Calculations on a defect pair of an interstitial H atom and a Ta-for-Zr substitution in m-ZrO₂ (charge +1, spin 1/2, about C1 symmetry, nucleus: Zr with 7 O at 2.05 to 2.26 Å, 3.54 Å from the atom with the most spin) with DFT-HSE06 (remark: hardly checked against measurements for such a metal; this charge is never the stable one; the isotropic part is numerically unsure by about 3 MHz; the isotropic part lacks core polarization) yield a ⁹¹Zr Fermi contact term A_iso of -6.95 MHz.

Calculations on a defect pair of a Sc-for-Hf substitution and a Sc-for-Hf substitution in ordered Hf₀.₅Zr₀.₅O₂ in Pc, #7 (polar orthorhombic phase, Hf and Zr in alternate (001) planes, charge -1, spin 1/2, about C1 symmetry, nucleus: Zr with 7 O at 2.04 to 2.25 Å, 2.25 Å from the atom with the most spin) with PBEsol on HSE06 geometries (remark: this charge is never the stable one; the isotropic part is numerically unsure by about 3 MHz; the isotropic part lacks core polarization) yield a ⁹¹Zr Fermi contact term A_iso of 6.61 MHz.